the reaction Rh(EtCp)(cod)* → Rh(EtCp)* + cod* on Rh(211), cod: 1,5-cyclooctadiene / harmonic transition-state theory on optB88-vdW//rev-vdW-DF2 (remark: the same calculation in rev-vdW-DF2 missed its lab check on barriers; an adsorbate's ring lies on the surface, and has nearly left its metal; the barrier may be far too high, as the path may not begin at the reactant's lowest pose; DFT didn't follow the whole path) / log₁₀ of the forward rate constant k_f (s⁻¹) at 200 °C: 7.8 / log₁₀ of the forward rate constant k_f (s⁻¹) at 300 °C: 8.6 / log₁₀ of the forward rate constant k_f (s⁻¹) at 400 °C: 9.2 / log10(k_rev/s⁻¹) at 300 °C, per site at unit coverages: -6.3
the reaction Ti(N(CH3)2)4* + H* → Ti(N(CH3)2)3* + HN(CH3)2* on Si-terminated C54-TiSi2(111) precovered with 13.2 H per nm², 1.82 nm² cell / harmonic transition-state theory on rev-vdW-DF2 (remark: this method missed its lab check on clean surfaces' barriers; the surface itself rearranges; the layer rearranges into a lower form than its reference; the layer has a lower arrangement that the search missed; the search may have missed a lower arrangement of the layer; may include a further rebuilding of the surface; may be too fast, as any rise to the separated fragments isn't counted) / 200 °C forward rate constant per site at unit coverages, log10(k/s⁻¹): -7.0 / 300 °C forward rate constant per site at unit coverages, log10(k/s⁻¹): -3.6 / 400 °C forward rate constant per site at unit coverages, log10(k/s⁻¹): -1.1
reaction MoO2F2* + Zn* → MoO2F* + ZnF* on Mo(110) precovered with 14.3 Zn per nm², 1.12 nm² cell / harmonic transition-state theory on rev-vdW-DF2 (remark: this method missed its lab check on clean surfaces' barriers; the barrier may be too low, as DFT didn't follow the whole path; only an estimate, as no saddle converged; may be too fast, as any rise to the separated fragments isn't counted) / 200 °C forward rate constant per site at unit coverages, log10(k/s⁻¹): 9.0 / 300 °C forward rate constant per site at unit coverages, log10(k/s⁻¹): 9.6 / 400 °C forward rate constant per site at unit coverages, log10(k/s⁻¹): 10.0
surface reaction W(CH3)Cl5_ads → WCl5_ads + CH3_ads over W(110) / harmonic transition-state theory on optB88-vdW//rev-vdW-DF2 (remark: the same calculation in rev-vdW-DF2 missed its lab check on barriers; the path may rise further; the barrier may be far too high, as the path may not begin at the reactant's lowest pose; only an estimate, as no saddle converged) / log₁₀ of the forward rate constant k_f (s⁻¹) at 200 °C: 10.5 / log₁₀ of the forward rate constant k_f (s⁻¹) at 300 °C: 11.1 / log₁₀ of the forward rate constant k_f (s⁻¹) at 400 °C: 11.6 / log10(k_rev/s⁻¹) at 300 °C, per site at unit coverages: -16.0
the reaction MoCp2* → Mo(cyclo[CCHCHCHCH])(Cp)* + H* on Mo/Si-terminated tetragonal MoSi2(110) / harmonic transition-state theory on rev-vdW-DF2 (remark: this method missed its lab check on barriers) / log₁₀ of the forward rate constant k_f (s⁻¹) at 200 °C: 9.9 / log₁₀ of the forward rate constant k_f (s⁻¹) at 300 °C: 10.5 / log₁₀ of the forward rate constant k_f (s⁻¹) at 400 °C: 10.9
reaction Ru(Me-amd)2(CO)2* → Ru(CH3NC(CH3)NCH2)(Me-amd)(CO)2* + H* on Al-terminated RuAl(100) precovered with 2.5 CH3 per nm², 1.61 nm² cell, Me-amd: N,N'-dimethylacetamidinate / harmonic transition-state theory on rev-vdW-DF2 (remark: this method missed its lab check on clean surfaces' barriers; the barrier may be far too high, as the path may not begin at the reactant's lowest pose; may be too fast, as any rise to the separated fragments isn't counted) / log₁₀ of the forward rate constant k_f (s⁻¹) at 200 °C: -1.4 / log₁₀ of the forward rate constant k_f (s⁻¹) at 300 °C: 1.3 / log₁₀ of the forward rate constant k_f (s⁻¹) at 400 °C: 3.1
formation of adsorbed 1,5-cyclooctadiene and O* from cyclo[CH(O)CH2CH2CHCHCH2CH2CH]* on Pt(111), cod: 1,5-cyclooctadiene / harmonic transition-state theory on optB88-vdW//rev-vdW-DF2 (remark: the same calculation in rev-vdW-DF2 missed its lab check on barriers) / log₁₀ of the forward rate constant k_f (s⁻¹) at 200 °C: 2.8 / log₁₀ of the forward rate constant k_f (s⁻¹) at 300 °C: 4.7 / log₁₀ of the forward rate constant k_f (s⁻¹) at 400 °C: 6.0 / log10(k_rev/s⁻¹) at 300 °C, per site at unit coverages: 2.3
the reaction CH3CHCH2* → CH3CCH2* + H* on Al-terminated NiAl(100) / harmonic transition-state theory on optB88-vdW//rev-vdW-DF2 (remark: the same calculation in rev-vdW-DF2 missed its lab check on barriers) / log₁₀ of the forward rate constant k_f (s⁻¹) at 200 °C: 2.6 / log₁₀ of the forward rate constant k_f (s⁻¹) at 300 °C: 4.5 / log₁₀ of the forward rate constant k_f (s⁻¹) at 400 °C: 5.8 / log10(k_rev/s⁻¹) at 300 °C, per site at unit coverages: 4.0 / log10 γ at 300 °C, γ = reaction probability per gas-surface collision: 0.0
the reaction Ir(cod)(Cp)* → Ir(Cp)* + cod* on Ir(211) precovered with 7.7 NH per nm², 1.82 nm² cell, cod: 1,5-cyclooctadiene / harmonic transition-state theory on r2SCAN+rVV10//rev-vdW-DF2 (remark: the same calculation in rev-vdW-DF2 missed its lab check on clean surfaces' barriers; an adsorbate's ring lies on the surface, and has nearly left its metal; DFT didn't follow the whole path; may be too fast, as any rise to the separated fragments isn't counted) / log₁₀ of the forward rate constant k_f (s⁻¹) at 200 °C: -15.5 / log₁₀ of the forward rate constant k_f (s⁻¹) at 300 °C: -10.0 / log₁₀ of the forward rate constant k_f (s⁻¹) at 400 °C: -6.2
reaction Hf(N(CH3)2)3Cp(NH)* → Hf(N(CH3)2)3(Cp)* + NH* on Hf/N-terminated HfN(100) / harmonic transition-state theory on rev-vdW-DF2 (remark: this method missed its lab check on barriers; a much lower path may exist) / log₁₀ of the forward rate constant k_f (s⁻¹) at 200 °C: -20.9 / log₁₀ of the forward rate constant k_f (s⁻¹) at 300 °C: -15.0 / log₁₀ of the forward rate constant k_f (s⁻¹) at 400 °C: -10.8 / log10(k_rev/s⁻¹) at 300 °C, per site at unit coverages: 2.2
reaction Ru(chd)(CO)3* + O* → Ru(CO)3* + cyclo[CH(O)CH2CH2CHCHCH]* on Ru(10-15), chd: 1,3-cyclohexadiene / harmonic transition-state theory on r2SCAN+rVV10//rev-vdW-DF2 (remark: the same calculation in rev-vdW-DF2 missed its lab check on barriers; the barrier may be far too high, as the path may not begin at the reactant's lowest pose; only an estimate, as no saddle converged) / 200 °C forward rate constant per site at unit coverages, log10(k/s⁻¹): -18.9 / 300 °C forward rate constant per site at unit coverages, log10(k/s⁻¹): -13.0 / 400 °C forward rate constant per site at unit coverages, log10(k/s⁻¹): -8.9
the reaction cyclo[CH(SiH)CHCHCHCH]* → cyclo[CH(Si)CHCHCHCH]* + H* on Si-terminated Mo5Si3(110) / harmonic transition-state theory on RPBE//rev-vdW-DF2 / log₁₀ of the forward rate constant k_f (s⁻¹) at 200 °C: 4.9 / log₁₀ of the forward rate constant k_f (s⁻¹) at 300 °C: 6.2 / log₁₀ of the forward rate constant k_f (s⁻¹) at 400 °C: 7.2 / log10(k_rev/s⁻¹) at 300 °C, per site at unit coverages: 4.3
the reaction Cu(P(CH3)3)(acac)* → Cu(acac)* + P(CH3)3* on Al-terminated θ-CuAl2(001) precovered with 16.4 H per nm², 1.83 nm² cell, acac: acetylacetonate / harmonic transition-state theory on optB88-vdW//rev-vdW-DF2 (remark: the same calculation in rev-vdW-DF2 missed its lab check on clean surfaces' barriers; the surface itself rearranges; a bond is so stretched that an adsorbate may be little more than its pieces; the layer rearranges into a higher form than its reference, and a lower one may exist; an adsorbed state may be short-lived; it may split as it lands; the saddle has no imaginary mode on a rigid slab; may include a further rebuilding of the surface; may be too fast, as any rise to the separated fragments isn't counted) / log₁₀ of the forward rate constant k_f (s⁻¹) at 200 °C: 3.5 / log₁₀ of the forward rate constant k_f (s⁻¹) at 300 °C: 5.0 / log₁₀ of the forward rate constant k_f (s⁻¹) at 400 °C: 6.1
elementary step N(CH3)2* → CH3NCH2* + H* on the Si termination of Mo3Si(110) at 11.8 nm⁻² O precoverage, 1.35 nm² cell / harmonic transition-state theory on r2SCAN+rVV10//rev-vdW-DF2 (remark: the same calculation in rev-vdW-DF2 missed its lab check on clean surfaces' barriers; the surface itself rearranges; the layer has a lower arrangement that the search missed) / log₁₀ of the forward rate constant k_f (s⁻¹) at 200 °C: 2.9 / log₁₀ of the forward rate constant k_f (s⁻¹) at 300 °C: 4.6 / log₁₀ of the forward rate constant k_f (s⁻¹) at 400 °C: 5.7
reaction hfac* → CF2C(O)CHC(CF3)O* + F* on Al/Cu-terminated η2-CuAl(001) (axes b < c < a), hfac: hexafluoroacetylacetonate / harmonic transition-state theory on rev-vdW-DF2 (remark: this method missed its lab check on barriers) / log₁₀ of the forward rate constant k_f (s⁻¹) at 200 °C: 12.6 / log₁₀ of the forward rate constant k_f (s⁻¹) at 300 °C: 12.6 / log₁₀ of the forward rate constant k_f (s⁻¹) at 400 °C: 12.6 / log10(k_rev/s⁻¹) at 300 °C, per site at unit coverages: -4.8
CH3N(CH2)CHC(CH2)O* → CH3N(CH)CHC(CH2)O* + H* on the Ni/Si-terminated NiSi(010) surface (lattice parameters b < a < c) / harmonic transition-state theory on rev-vdW-DF2 (remark: this method missed its lab check on barriers) / log₁₀ of the forward rate constant k_f (s⁻¹) at 200 °C: 1.4 / log₁₀ of the forward rate constant k_f (s⁻¹) at 300 °C: 3.5 / log₁₀ of the forward rate constant k_f (s⁻¹) at 400 °C: 5.0 / log10(k_rev/s⁻¹) at 300 °C, per site at unit coverages: 5.2